At the DFT (r2SCAN) level, the (11-3) surface of Ni4Pt5 in C2/m, no. 12 shows a surface energy of 1.70 J/m2.